## amorphous HfO2 with a surface OH density of 6.7 nm⁻², C atom (in a molecule with no bond to the surface; bonded to H, N and C; one of 2 alike) of intact adsorbed pyrrole, adsorption density 0.84 nm⁻²
r2SCAN+rVV10 results
remark: one small patch, and a learned potential made the glass
bond length C-H: 1.08 Å
bond length C-N: 1.37 Å
bond length C-C: 1.37 Å
height above the adsorbate-free surface's top heavy atom: -0.6 Å

## oxygen vacancy in amorphous mixed In–Sn oxide, metal ratio In:Sn = 5:1, O site with 2 In + 1 Sn neighbours, averaged over 4 sites, E_F = CBM, ½O2 reference
HSE results
remark: a learned potential made the glass; not checked against measurements
formation energy (charge +2): 1.63 eV

## pristine (111) facet of Pt, ordered monolayer of the sulfonic acid C18H38O3S (R-SO3H → RSO3* + ½ H2, R = octadecyl), surface density 3.75 molecules per nm², 1 in each cell
rev-vdW-DF2 results
remark: not checked against measurements
reaction energy per molecule (from the uncoated surface and the gas, negative if favourable): -1.93 eV
reaction energy per area (from the uncoated surface and the gas, negative if favourable): -7.2 eV/nm²
work function of the uncoated surface: 5.99 eV

## N-Ga3 dangling bond near the polar GaN/SiO2 interfaces, 0.9 Å into the GaN from interface 2, the N face, (000-1), of GaN against SiO2, total charge 0, reaction: N-H → bare N + H on a nearby anion
HISS results
remark: one path at one site in one model; the products have a lower arrangement; not checked against measurements
reverse barrier: 0.19 eV
reaction energy (final less initial state): 1.04 eV

## polar Pca2₁ ZrO2 with cation-site fractions of 6.25% Mg and 12.5% Nb, fully relaxed, single Zr26Nb4Mg2O64 SQS
r2SCAN+rVV10 results
remark: not checked against measurements
lattice constant a: 5.255 Å
lattice constant b: 5.027 Å
lattice constant c: 5.061 Å

## aqueous-phase oxidation of Ge(SiH3)F2-SiH3 (a cluster representing SiGe) at the Ge-Si bond by the HO2⁻ ion, stepwise oxidative pathway, 1 M etchant, 3 added explicit waters
PBE0-D3(BJ)/SMD//B3LYP-D4 results
remark: this method missed its lab check; rough, as its top isn't a saddle; ωB97M-V's barriers for Ge and SiGe are far above those from measured etch rates
Gibbs energy barrier at 25 °C (largest rise from the reactants or any minimum reached first, even off the path): 57.7 kJ/mol
log10 of the Eyring rate per bond in s⁻¹ (25 °C, 1 mol/L of etchant): 2.7

## amorphous Ga-Zn oxide (Ga:Zn = 5:1), Zn atom (bonded to 4 O; 2.81 Å from the defect) at an O vacancy holding two H (charge 0; as two H on metals; the missing O was bonded to 3 Ga; nearest metals Ga at 1.7 Å, Ga at 1.9 Å, Ga at 2.1 Å, Zn at 2.9 Å and Ga at 3.0 Å)
LAK on r2SCAN geometries results
remark: such values missed their lab check; a learned potential made the glass
quadrupole coupling C_Q of ⁶⁷Zn: -17.9 MHz

## clean (100) surface of TiN, Si atom (bonded to 4 Br, and to N of the surface) of intact adsorbed SiBr4, adsorption density 0.86 nm⁻²
RPBE ΔSCF on r2SCAN+rVV10 geometries results
remark: its lab check passed, but had no case like this; partly dissociated, with a bond stretched by over 18%; at best metastable, as a reacted form is lower
core-level Si 2p3/2 binding energy (from the Fermi level, calibrated to one measured line): 100.83 eV